{"formula": "CrTi3ZrN5", "sg": "I4mm", "case": "-2.4% biaxial strain in the (001) plane", "xc": "HSE06", "theoretical band gap E_g [eV]": 0.00}
{"formula": "cubic Hg₃Sb₂", "sg": "No. 224", "case": "same cell size and shape as Cd₃Sb₂", "xc": "r2SCAN", "theoretical band gap E_g [eV]": 0.00}